DFT results

crystal & symmetry & system & functional & volume [Å³/atom] \\
\hline
MgTiCuZn & F$\bar{4}$3m & +3% (110) biaxial strain & SevenNet-l3i5 (machine-learned potential) & 16 \\
MoTi$_5$CN$_5$ & P3m1, trigonal & - & SevenNet-0 (machine-learned potential) & 10 \\
In$_{2}$AlGaS$_{4}$ & I$\bar{4}$2m & - & SevenNet-l3i5 (machine-learned potential) & 24 \\
HfZrPtS$_{6}$ & P3m1 & +1.5% (0001) biaxial strain & r2SCAN+D3(BJ) & 22 \\